First-principles data

## zinc-blende AlP (F-43m), B on P's site, charge -2
PBEsol results
on-site force constant of B (in any direction): 15.0 eV/Å²